## HoFeCo [Imma], plane: (0 1 1), along: 1 0 0
r2SCAN results
ideal shear strength: 13.6 GPa
shear strain at the peak stress: 55 %